First-principles data

At the r²SCAN+rVV10 level, Cs2GeCl6 (Fm-3m) shows a computed E_g^dir of 2.52 eV.
At the HSE level, H3PdRb3 (P4/mbm, No. 127) shows a computed E_g^dir of 2.55 eV.
According to HSE, Cl2CuFRb (I4/mcm, No. 140) has a computed E_g^dir of 3.42 eV.
At the HSE level, TlAgTe (R-3m) shows a computed E_g^dir of 1.48 eV.